## reaction MoCp2Cl2* + Si* → MoCp2Cl* + SiCl* on Mo(110)
r²SCAN+rVV10//rev-vdW-DF2 results
remark: this method puts whole depositions too far uphill
reaction energy (each species adsorbed separately): -2.56 eV

## cyclo[C(C(C)(CH₂))CCC(CH₃)(O)CHCH](ads) + O(ads) → cyclo[C(C(C)(CH))CCC(CH₃)(O)CHCH](ads) + OH(ads) on Ru(101̄1)
optB88-vdW//rev-vdW-DF2 results
remark: not checked against measurements
reaction energy (each species adsorbed separately): 0.73 eV